Computed values

| formula | symmetry | system | expt. | functional | formation energy [eV/atom] |
|---|---|---|---|---|---|
| potassium metatitanate | Cmc2$_1$ | spin-paired calculation | K2TiO3 (Cmcm): formation enthalpy -1610 kJ/mol, or -2.781 eV/atom | r²SCAN+U | -2.62 |
| Hf$_5$Fe$_2$O$_{13}$ | P2/m | - | - | DFT-PBE | -2.88 |
| Cd$_4$CsS$_4$Br | P3m1 | - | - | DFT-HSE06 | -0.93 |
| cesium monoantimonide | P4$_1$ | - | - | HSEsol | -0.48 |
| SrCa3Cu2 | Amm2 | - | - | DFT-r2SCAN | -0.06 |
| MnB$_2$O$_4$ | Pbcn | - | - | r²SCAN+U | -2.48 |
| KAgPO4 | Pccm | - | - | DFT-r2SCAN | -1.78 |
| ZrAgIO$_6$ | P312 | - | - | HSE06+D3 | -1.23 |